crystal & space group & method & per-atom electron population of the occupied Pb(6s) states & mean energy of the filled lead 6s states measured from the valence band edge [eV] & per-atom electron population of the occupied Pb(6p) states & per-atom electron population of the occupied In(5s) states & mean energy of the filled indium 5s states measured from the valence band edge [eV] & per-atom electron population of the occupied In(5p) states \\
\hline
PbIn2ThBr8 & P2/m & r2SCAN+rVV10 & 2.0 & -7.45 & 1.3 & 1.9 & -2.32 & 0.8 \\